Simulation summary

Task: estimate the DFT-HSE06 result for KClF6 (space group #166) (biaxially strained by +1.6% in the (11-20) plane, cell otherwise fixed).
Answer: computed minimum direct band gap 4.565 eV, energy difference ΔE with respect to the unstrained lattice -0.056 meV atom⁻¹ and mean in-plane normal stress in the tension-positive convention 0.501 GPa

Task: estimate the HSEsol result for Al4Pt2NiRh (space group #44) (under uniaxial strain of -2.4% in the [010] direction).
Answer: average DOS within approximately ±0.4 eV of the Fermi level 0.323 states/eV per atom

Task: estimate the HSEsol result for Si2CP4 (space group #41).
Answer: computed band-gap energy 0.45 eV

Q: What does DFT-HSE06 give for HfSiGe2O8 (space group #12) (C2/m ordered phase, 67% dissimilar pairs)?
A: The volume is 9.6 Å³/atom.

Q: What does SevenNet-0 (machine-learned potential) give for CaPdAl2Ge (space group I4mm)?
A: The E_form is -0.67 eV/atom.

Q: What does MS0 give for La2GeBr2 (space group #164)?
A: The direction-averaged hole mass mh (harmonic mean) is 0.902 m_e.

Task: estimate the DFT-PBEsol result for Pd4Pt3Fe4Mn (space group #47) (remark: not the ground state; doubtful: it relaxed to a cell whose proportions differ from the given one's by over 8%).
Answer: average DOS within approximately ±0.4 eV of the Fermi level 0.913 states/eV per atom, spin polarization around the Fermi energy -40.42 %, isotropic shear modulus μ (Hill approximation) 80.93 GPa, E_VRH 213.5 GPa, largest local magnetic moment (spin contribution) 3.568 μ_B and Poisson's ratio (Hill) 0.319

Q: What does DFT-HSE06 give for Mo5Ge3 (space group #140) (-2.25% strain along [110], no Poisson relaxation)?
A: The computed band-gap energy is 0.00 eV.
In experiments on unstrained Mo5Ge3 (I4/mcm), the band gap is 0 eV (metallic, no gap).